Computed values

C11H9BrN2O2 (P-1) was studied in r2SCAN+rVV10, where its mean Bader basin volume (C) equals 9.5 Å³, its mean Bader basin volume (H) equals 5.3 Å³, its mean Bader basin volume (O) equals 16.0 Å³, its mean Bader basin volume (N) equals 16.3 Å³ and its mean Bader basin volume (Br) equals 36.5 Å³.
Sr4SeS3 (C2/m) was studied in hybrid DFT (HSE06), where its calculated band gap equals 3.27 eV.
ZrMo3B2C2 (Amm2) was studied in DFT (r2SCAN), where its nearest neighbours (B–B) equals 1.88 Å, its nearest neighbours (Mo–C) equals 2.02 Å and its nearest neighbours (Zr–C) equals 2.23 Å.
CuAu3Te2 (R-3m) was studied in r2SCAN+rVV10 shifted to the HSE06 gap, where its refractive index at 589 nm (across c) equals 3.86 and its refractive index at 589 nm (along c) equals 4.09.
Within DFT (r2SCAN), tetragonal CuMgRhF$_{6}$ (P4$_{2}$nm) is found to have a nearest neighbours (Mg–F) of 1.99 Å, a nearest neighbours (Rh–F) of 2.02 Å and a nearest neighbours (Cu–F) of 2.08 Å.
Within DFT (r2SCAN), SrY2CrN4 (Cmcm) is found to have a log moment slope with log volume of 0.56 and a hydrostatic bulk modulus of 136 GPa.
Within DFT (r2SCAN), Ca3Hf3WN8 (R-3m) is found to have a quadrupole coupling size (Hf) of 881 MHz, a highest NQR line (Hf) of 179 MHz, a field gradient Vzz (W) of 4.43 ×10²¹ V/m² and a field gradient's asymmetry (W) of 0.00.
The 119Sn Mössbauer spectrum of Ni4InSn6 (I-42m) was studied in DFT (r2SCAN), where its mean isomer shift against CaSnO3 or SnO2 equals 2.14 mm/s.
Within DFT (r2SCAN), orthorhombic Fe$_{5}$RuIr$_{6}$ (Immm) is found to have a states at Fermi level with spin-orbit coupling of 0.67 per eV per atom and a cohesive energy with spin-orbit coupling of 5.74 eV/atom.
Within DFT (r2SCAN), orthorhombic Y$_{7}$Rh$_{2}$S$_{2}$ (Imm2) is found to have an interband ε2 (0.5 eV) of 49, an interband ε2 (0.75 eV) of 41, an interband ε2 (1 eV) of 32, an interband ε2 (1.25 eV) of 25, an interband ε2 (1.5 eV) of 18 and an interband ε2 (2 eV) of 11.
tetragonal SrAl$_{2}$S$_{4}$ (I422) was studied in DFT (r2SCAN), where its elastic constant (C11) equals 59.8 GPa, its elastic constant (C12) equals 23.8 GPa, its elastic constant (C13) equals 19.7 GPa, its elastic constant (C33) equals 130 GPa, its elastic constant (C44) equals 26.0 GPa and its elastic constant (C66) equals 19.5 GPa.
Within DFT (r2SCAN), tetragonal Ta$_{2}$Ge (I4/mcm) is found to have a bulk modulus of 215 GPa.
Within DFT (r2SCAN), Cu3Au6Ga2 (P-1) is found to have an electrons per atom (filled shells, Cu 3d) of 9.8, a band centre from the Fermi level (filled shells, Cu 3d) of -2.83 eV, an electrons per atom (filled shells, Au 5d) of 9.7, a band centre from the Fermi level (filled shells, Au 5d) of -4.86 eV, an electrons per atom (filled shells, Ga 4s) of 1.4 and a band centre from the Fermi level (filled shells, Ga 4s) of -6.95 eV.
orthorhombic YAg$_{2}$Zn (Cmcm) was studied in DFT (r2SCAN) (remark: metallic, and in good metals electrons carry most of the heat), where its bulk over shear modulus equals 3.95, its longitudinal sound speed equals 3.70 km/s, its transverse sound speed equals 1.61 km/s, its mean sound speed equals 1.82 km/s, its Debye temperature equals 198 K and its minimum lattice thermal conductivity equals 0.52 W/(m K).
Within DFT (r2SCAN), 193Ir Mössbauer spectroscopy of tetragonal VFeRhIr (I$\bar{4}$m2) is found to have an isomer shift against Ir metal (Ir) of 1.18 mm/s.
KTiSnCl6 (C2/c) was studied in r2SCAN+U+rVV10, where its electron mass (along a) equals 9.3 m_e and its electron mass (along b) equals 18 m_e.